First-principles data

the gas-phase reaction P(OMe)3 → PH(OMe)2 + HCHO was studied in PBE0-D3(BJ), where its magnitude of the transition state's imaginary frequency equals 429 cm-1, its C-H distance in the transition state (breaking bond) equals 1.286 Å, its P-O distance in the transition state (breaking bond) equals 2.105 Å and its P-H distance in the transition state (forming bond) equals 1.714 Å. Within GGA-PBEsol, Ga-doped wurtzite Al₀.₇₅Sc₀.₂₅N with Ga on 16.7% of cation sites ((0001)-oriented film at -1% epitaxial strain, biaxial, one Al₂₈Sc₁₂Ga₈N₄₈ special quasirandom structure, uniform switching through the hexagonal layered (h-BN-type) phase) (remark: the same calculation in r2SCAN+rVV10 missed its lab check; real films switch at far lower fields) is found to have an intrinsic coercive field from the path's steepest slope (forward) of 29.8 MV/cm and an intrinsic coercive field from the path's steepest slope (backward) of 29.7 MV/cm.